DFT results

In2Ga2Al3N7 in R3m | PBEsol | polycrystalline shear modulus in the Voigt-Reuss-Hill approximation: 86.18 GPa | Hill-averaged Young's modulus: 221.7 GPa | second-order elastic constant C11: 308.3 GPa | second-order elastic constant C12: 107.1 GPa
Al3NiNb2 in P6_3/mmc, hexagonal, neutral Al antisite on the Nb site, 36-atom simulation cell | PBEsol | mean density of states in a window of roughly ±0.4 eV centred on EF: 0.522 states/eV per atom
BiGaPt2Hf2 in I-42d, tetragonal | MS1 | direction-averaged hole mass mh (harmonic mean): 0.340 m_e
CsNaCd2Sb2 in P-3m1, (11-20) surface, 9.7 Å film | r2SCAN | specific surface energy: 0.28 J/m^2